Computed values

1. amorphous In-Ga-O with In:Ga = 3:1, O atom (bonded to 2 In and 1 Ga; 3.32 Å from the defect) at an O vacancy holding one H (charge -1; as H on metal; the missing O was bonded to 3 In and 1 Ga; nearest metals Ga at 1.3 Å, In at 1.7 Å, In at 2.6 Å, In at 2.6 Å and In at 3.7 Å): LAK on r2SCAN geometries (remark: such values missed their lab check; a learned potential made the glass; metals trap two of the electrons, and in HSE06 such forms are almost never as stable as charge +1) ¹⁷O quadrupolar coupling constant C_Q 4.24 MHz
2. a-InGaZnO₄ cooled at a rate of 3 × 10¹² K/s, O atom (bonded to 1 Ga and 3 Zn; 3.97 Å from the defect) at interstitial H (charge -1; as H on metal; nearest metals Zn at 1.8 Å, In at 1.9 Å, Zn at 2.5 Å, In at 3.4 Å and Zn at 3.5 Å): r²SCAN (remark: such values missed their lab check; a learned potential made the glass; usually not the lowest form at this charge; includes a lasting rearrangement of the glass) ¹⁷O quadrupolar coupling constant C_Q 2.13 MHz, electric field gradient asymmetry parameter 0.42
3. amorphous In-Ga-Zn oxide (In:Ga:Zn = 10:1:1), O atom (bonded to 4 In; 3.49 Å from the defect) at an O vacancy (charge +2; the missing O was bonded to 3 In and 1 Zn; nearest metals Zn at 2.3 Å, In at 2.3 Å, In at 2.4 Å, In at 2.7 Å and Zn at 3.1 Å): r²SCAN (remark: such values missed their lab check; a learned potential made the glass) ¹⁷O quadrupolar coupling constant C_Q 0.85 MHz, electric field gradient asymmetry parameter 0.71
4. a-In–Ga–Zn–O with cation ratio In:Ga:Zn = 1:3:2, O atom (bonded to 3 Ga; 3.54 Å from the defect) at interstitial H (charge -1; as H on metal; nearest metals Ga at 1.6 Å, Zn at 1.8 Å, Ga at 3.0 Å, Ga at 3.3 Å and Zn at 3.4 Å): HSE06 on r2SCAN geometries (remark: such values missed their lab check; a learned potential made the glass; usually not the lowest form at this charge) ¹⁷O quadrupolar coupling constant C_Q 5.34 MHz
5. amorphous In-Zn-O with In:Zn = 1:1, O atom (bonded to 2 In and 2 Zn at 1.99 to 2.42 Å), pristine structure from quench run 2: r²SCAN (remark: such values missed their lab check; a learned potential made the glass) ¹⁷O quadrupolar coupling constant C_Q 2.73 MHz, electric field gradient asymmetry parameter 0.53
6. a-In–Ga–Zn–O with cation ratio In:Ga:Zn = 4:2:3, O atom (bonded to 1 Ga and 2 Zn; 3.68 Å from the defect) at an O vacancy (charge +2; the missing O was bonded to 2 In, 1 Ga and 1 Zn; nearest metals Ga at 2.1 Å, In at 2.4 Å, In at 2.5 Å, Zn at 2.7 Å and In at 3.0 Å): r²SCAN (remark: such values missed their lab check; a learned potential made the glass) ¹⁷O quadrupolar coupling constant C_Q 4.83 MHz, electric field gradient asymmetry parameter 0.39
7. Ga₂O₃ in the amorphous state, O atom (bonded to 3 Ga; 3.45 Å from the defect) at interstitial H (charge -1; as a hydroxyl; nearest metals Ga at 2.4 Å, Ga at 2.5 Å, Ga at 2.5 Å, Ga at 2.6 Å and Ga at 2.7 Å): HSE06 on r2SCAN geometries (remark: such values missed their lab check; a learned potential made the glass; metals trap two of the electrons, and in HSE06 such forms are almost never as stable as charge +1; includes a lasting rearrangement of the glass) ¹⁷O quadrupolar coupling constant C_Q -4.06 MHz
8. In₂O₃ in the amorphous state, O atom (bonded to 4 In; 3.05 Å from the defect) at interstitial H (charge -1; as H on metal; nearest metals In at 1.9 Å, In at 2.0 Å, In at 2.9 Å, In at 3.1 Å and In at 3.1 Å): LAK on r2SCAN geometries (remark: such values missed their lab check; a learned potential made the glass; usually not the lowest form at this charge) ¹⁷O quadrupolar coupling constant C_Q 2.44 MHz